First-principles data

Crystal	Space group	Functional	Bulk modulus [GPa]
Li₂HgSiSe₄	I-4	r²SCAN+rVV10	38
Fe4CoAlSi4	R3m	r2SCAN	248
Cs2SnI6	Fm-3m	r²SCAN+rVV10	14
Sc₆OsTe₂	P-62m	r²SCAN+rVV10	77
CaSn₄Se₅	I4/m	r²SCAN+rVV10	54
BiSbAs	P-3m1	r²SCAN+rVV10	39
Li3PS4	Pmn21	r²SCAN+rVV10	36
HfGeI₆	R3	r2SCAN	9
PbGa2Te4	I422	r²SCAN+rVV10	32
ZrSnO₄	Pc	r2SCAN	186
NbMn	Pm-3m	r2SCAN	233
SnGe3Si4	I-42m	r2SCAN	78